First-principles data

The reaction O-H* + Cu(hfac)2 → O-Cu(hfac)* + Hhfac (first ligand exchange) on hydroxylated monoclinic HfO2(-111), with 2.3 terminal OH and 2.3 bridging OH per nm² (1.31 nm² cell) was studied in ωB97M-V//r2SCAN+rVV10 (remark: not checked against measurements; a bond of the adsorbed molecule has already changed), where its binding energy before reaction (negative if bound) equals -2.80 eV.